HfNi12Ga3 (P4/mmm, no. 123), biaxially strained by +1% in the (001) plane | PET-OMat-S (machine-learned potential) | volume: 11.9 Å3/atom
MgB2ZrO6 (R-3, no. 148), biaxially strained by -0.75% in the (0001) plane | PET-OMat-S (machine-learned potential) | strain energy per atom: 1.241 meV per atom | average in-plane normal stress (+ tensile, − compressive): -2.590 GPa